orthorhombic La<sub>2</sub>InTe (space group Pmmm, No. 47)
functional: r2SCAN+rVV10
average Bader charge of La: 1.41 e
average Bader charge of In: -1.40 e
average Bader charge of Te: -1.41 e